Calculated properties

Task: estimate the PBEsol+SOC result for CuC4N2H4Cl2 (No. 12) (P = 1.5 GPa).
Answer: largest on-site spin moment 0.511 μ_B and maximum on-site orbital magnetic moment (absolute value) 0.019 μ_B

Task: estimate the r2SCAN meta-GGA result for cassiterite (tin dioxide).
Answer: directionally averaged lattice thermal conductivity κ_L at 300 K 44.09 W/mK, lattice thermal conductivity κ_⊥ (normal to c) at 300 K 37.59 W/mK, lattice thermal conductivity in the c direction at 300 K 57.10 W/mK and mean phonon thermal conductivity κ_ph at 300 K, excluding phonon-isotope scattering 46.59 W/mK
Experiment gives it a thermal conductivity of 0.311 W/(cm K) (ceramic, 315 K, 98 wt% SnO2, bulk density 6.5 g/cm3), a thermal conductivity of 55 W/(m K) (rutile, in the basal plane) and a thermal conductivity of 51.4 W/(m K) (tetragonal, single crystal, along c, 298 K, laser flash).

Q: What does HISS give for Gd5ScTeO12 (No. 1) (remark: doubtful)?
A: The directional harmonic mean hole mass ⟨1/m_h*⟩⁻¹ is 2.029 m_e.

Task: estimate the r2SCAN meta-GGA result for Sr6Te4SSe (No. 12).
Answer: low-frequency dielectric constant 11.8

Q: What does LAK give for Be2SnGeP4 (No. 82) (remark: doubtful: it includes the strain energy of another functional's geometry)?
A: The formation energy is -0.29 eV atom⁻¹.

Q: What does r2SCAN meta-GGA give for ScAlPAs (No. 9)?
A: The volume is 24.3 A^3/atom.

Q: What does HSE06 hybrid DFT give for AlHf4N4 (No. 87) (P = 8 GPa)?
A: The volume is 11.8 A^3/atom.

Task: estimate the PET-OMAD-S (machine-learned potential) result for TaRhNi2 (No. 123).
Answer: G_VRH 110.0 GPa, Hill-averaged Young's modulus 284.6 GPa, elastic tensor component C11 362.6 GPa, elastic tensor component C12 192.7 GPa, elastic tensor component C13 161.1 GPa and elastic tensor component C33 327.4 GPa